DFT results

Compound	Symmetry	Case	observed	Method	Result
LiAg2Al	Fm-3m	-	-	PBE+D3	lowest optical phonon at the zone centre (negative if imaginary) 107.0 cm⁻¹
InGaPSb	P3m1	-	-	PET-MAD-S 1.6 (machine-learned potential)	lowest optical phonon at the zone centre (negative if imaginary) 52.76 cm⁻¹
wurtzite AlSb	P63mc	-2.25% uniaxial strain along [0001], other dimensions held	-	revPBE+D3(BJ)	lowest optical phonon at the zone centre (negative if imaginary) 38.73 cm⁻¹
InGa2As3	Imm2	(010)-plane biaxial strain: +1%	-	MACE-MPA-0 (machine-learned potential)	lowest optical phonon at the zone centre (negative if imaginary) 60.23 cm⁻¹
breithauptite (NiSb)	P63/mmc	+2% biaxial (0001) strain at constant perpendicular cell length	-	PET-MAD-S 1.6 (machine-learned potential)	lowest optical phonon at the zone centre (negative if imaginary) 112.8 cm⁻¹
antifluorite Mg2Sn	Fm-3m	pressurized to 2 GPa	-	DFT (PBE)	lowest optical phonon at the zone centre (negative if imaginary) 215.1 cm⁻¹
SrTiO3	P63/mmc	-	-	DFT (PBEsol)	lowest optical phonon at the zone centre (negative if imaginary) -105.2 cm⁻¹
PbSnSTe	P4/mmm	-	-	PET-OMat-S (machine-learned potential)	lowest optical phonon at the zone centre (negative if imaginary) -129.7 cm⁻¹
CoNi4Pd5	P-6m2	-	-	EAM (force field)	lowest optical phonon at the zone centre (negative if imaginary) 27.56 cm⁻¹
CuCdZnO3	P3m1	-	-	SevenNet-l3i5 (machine-learned potential)	lowest optical phonon at the zone centre (negative if imaginary) 26.53 cm⁻¹
LuRu2Si2	I4/mmm	-	-	SevenNet-0 (machine-learned potential)	lowest optical phonon at the zone centre (negative if imaginary) 67.42 cm⁻¹
AuHO2	-	freestanding sheet	-	r2SCAN+D3(BJ)	lowest optical phonon at the zone centre (negative if imaginary) 245.2 cm⁻¹
Na2La2Zr3O10	I4/mmm	-	-	DFT (PBEsol)	lowest optical phonon at the zone centre (negative if imaginary) -149.3 cm⁻¹
InBN2	R3m	pressurized to 8 GPa	-	DFT (PBE)	lowest optical phonon at the zone centre (negative if imaginary) 164.3 cm⁻¹
SnSe	-	freestanding sheet	-	DFT-LDA	lowest optical phonon at the zone centre (negative if imaginary) 38.32 cm⁻¹
Al3P2As	Imm2	-	-	DFT (PBE)	lowest optical phonon at the zone centre (negative if imaginary) 111.0 cm⁻¹
portlandite (CaH2O2)	-	(0001)-plane biaxial strain: -1.5%	unstrained CaH2O2 (P-3m1): refractive index 1.574 (at 589 nm); unstrained CaH2O2 (portlandite, P-3m1): size of the birefringence 0.029 (optically negative)	PBE+D3(BJ)	lowest optical phonon at the zone centre (negative if imaginary) 256.6 cm⁻¹; mean electronic relative permittivity 2.753; long-wavelength refractive index (mean over directions) 1.659; birefringence (extraordinary less ordinary index) -0.058
δ-TiN	-	ε_[111] = -3.6%, uniaxial	-	GFN1-xTB (tight binding)	lowest optical phonon at the zone centre (negative if imaginary) 294.7 cm⁻¹
NaInTe2	I4/mcm	-	-	r2SCAN meta-GGA	lowest optical phonon at the zone centre (negative if imaginary) 34.68 cm⁻¹
Sn2SSe	R-3m	-	-	PET-OMat-S (machine-learned potential)	lowest optical phonon at the zone centre (negative if imaginary) -42.00 cm⁻¹
Zn2SbBr	R-3m	-	-	MACE-MPA-0 (machine-learned potential)	lowest optical phonon at the zone centre (negative if imaginary) -56.52 cm⁻¹
GaAlP2	P3m1	pressurized to 6 GPa	-	DFT (PBEsol)	lowest optical phonon at the zone centre (negative if imaginary) 63.81 cm⁻¹
sulvanite-type Cu3TaS4	P-43m	-	-	PET-OMat-S (machine-learned potential)	lowest optical phonon at the zone centre (negative if imaginary) 82.31 cm⁻¹
YAlO3	R-3c	-	-	r2SCAN meta-GGA	lowest optical phonon at the zone centre (negative if imaginary) 40.47 cm⁻¹